DFT (PBEsol) run on InGa2P3(010) (Imm2), thickness t = 17.7 Å finished: electron affinity = 4.48 eV